Compound; Space group; Theory; Result
HoIr; Pm-3m; DFT (r2SCAN); "average Bader charge of Ho 1.58 e; average Bader charge of Ir -1.58 e"
K₂SiS₃; C2/m, #12; r2SCAN+rVV10; "average Bader charge of K 0.83 e; average Bader charge of Si 2.69 e; average Bader charge of S -1.45 e"
intermetallic TaAuZn; P4/nmm, #129; DFT (r2SCAN); "average Bader charge of Ta 0.56 e; average Bader charge of Au -0.80 e; average Bader charge of Zn 0.24 e"
intermetallic Ta₁₁Ga₄; P2/m, #10; DFT (r2SCAN); "average Bader charge of Ta 0.28 e; average Bader charge of Ga -0.78 e"
titanium vanadium carbide Ti₃VC₃; Cmcm, #63; DFT (r2SCAN); "average Bader charge of Ti 1.63 e; average Bader charge of V 0.91 e; average Bader charge of C -1.93 e"
intermetallic Zr₂Pd₄Cu₃; C2/m, #12; DFT (r2SCAN); "average Bader charge of Zr 1.72 e; average Bader charge of Pd -0.72 e; average Bader charge of Cu -0.19 e"
lanthanum actinium sulfide LaAcS₃; Pnma, #62; r2SCAN+rVV10; "average Bader charge of La 1.92 e; average Bader charge of Ac 2.06 e; average Bader charge of S -1.33 e"
C₁₃H₁₇NO₃; P-1, #2; r2SCAN+rVV10; "average Bader charge of C 0.26 e; average Bader charge of H 0.10 e; average Bader charge of O -1.25 e; average Bader charge of N -1.35 e"